DFT results

According to r2SCAN meta-GGA, a neutral Te monovacancy (next to 4 Mg) in Cd3Mg2Se2Te3 (Imm2) (30 atoms/cell) has a mean outward relaxation of the nearest neighbours around the defect of -0.367 angstrom and a largest displacement of a host atom of 0.460 angstrom. According to r2SCAN meta-GGA, neutral antisite Hf on the Zn sublattice (site 3 of 3) in CuHf6Zn5 (C2/m) (24 atoms/cell) has a mean outward relaxation of the nearest neighbours around the defect of 0.060 angstrom and a largest displacement of a host atom of 0.105 angstrom. At the r2SCAN meta-GGA level, a neutral Pt monovacancy (site 3 of 6) in GeIr2Pt6Si7 (Pm) (32 atoms/cell) shows a mean outward relaxation of the nearest neighbours around the defect of -0.096 angstrom and a largest displacement of a host atom of 0.209 angstrom. According to r2SCAN meta-GGA, a neutral Zn vacancy (5-fold site) in Sr2Zn3Ga5 (P-4m2) (30-atom cell) has a mean outward relaxation of the nearest neighbours around the defect of -0.128 angstrom and a largest displacement of a host atom of 0.188 angstrom. According to r2SCAN meta-GGA, a neutral Ti monovacancy in Ge2TaTi2 (P4/mbm) (30 atoms/cell) has a mean outward relaxation of the nearest neighbours around the defect of -0.115 angstrom and a largest displacement of a host atom of 0.227 angstrom. According to HSE06 hybrid DFT, a neutral Se monovacancy (site 2 of 2) in Cd2S2SeZn (Cm) (24 atoms/cell) has a mean outward relaxation of the nearest neighbours around the defect of -0.265 angstrom and a largest displacement of a host atom of 0.626 angstrom. At the r2SCAN meta-GGA level, a neutral Sc-on-Ag antisite in ScZrIrAg (F-43m) (32-atom cell) shows a mean outward relaxation of the nearest neighbours around the defect of 0.051 angstrom and a largest displacement of a host atom of 0.081 angstrom. According to r2SCAN meta-GGA, neutral antisite Ge on the Pd sublattice in Ge3Pd2Sc2 (P21/m) (28 atoms/cell) has a mean outward relaxation of the nearest neighbours around the defect of 0.022 angstrom and a largest displacement of a host atom of 0.297 angstrom. According to r2SCAN meta-GGA, a neutral W vacancy (next to 3 Mo and 5 W) in W4Mo3 (C2/m) (28-atom cell) has a mean outward relaxation of the nearest neighbours around the defect of -0.022 angstrom and a largest displacement of a host atom of 0.038 angstrom. At the r2SCAN meta-GGA level, a neutral N monovacancy (site 1 of 3) in Al2As5Ga6N3 (P1) (32 atoms/cell) shows a mean outward relaxation of the nearest neighbours around the defect of -0.007 angstrom and a largest displacement of a host atom of 0.443 angstrom. According to GGA-PBEsol, neutral antisite Fe on the Pt sublattice (site 4 of 4) in FePt9Zr2 (P4/mmm) (24 atoms/cell) (remark: not the ground state) has a mean outward relaxation of the nearest neighbours around the defect of -0.035 angstrom and a largest displacement of a host atom of 0.097 angstrom. At the HSE06 hybrid DFT level, a neutral Si vacancy in β-KSiH3 (Pnma) (40-atom cell) shows a mean outward relaxation of the nearest neighbours around the defect of -0.676 angstrom and a largest displacement of a host atom of 1.853 angstrom. At the r2SCAN meta-GGA level, a neutral In monovacancy (site 2 of 8) in AsIn4P2Sb (Cm) (32 atoms/cell) shows a mean outward relaxation of the nearest neighbours around the defect of -0.349 angstrom and a largest displacement of a host atom of 0.849 angstrom. According to r2SCAN meta-GGA, a neutral Tl monovacancy in F3MgTl (Pm-3m) (40 atoms/cell) has a mean outward relaxation of the nearest neighbours around the defect of 0.056 angstrom and a largest displacement of a host atom of 0.056 angstrom. At the r2SCAN meta-GGA level, neutral antisite Mo on the Ir sublattice in IrMoSi (Pnma) (24 atoms/cell) shows a mean outward relaxation of the nearest neighbours around the defect of 0.104 angstrom and a largest displacement of a host atom of 0.229 angstrom. According to r2SCAN meta-GGA, a neutral Ag monovacancy (site 5 of 5) in Ag9Cu (Pmmm) (40 atoms/cell) has a mean outward relaxation of the nearest neighbours around the defect of -0.038 angstrom and a largest displacement of a host atom of 0.051 angstrom.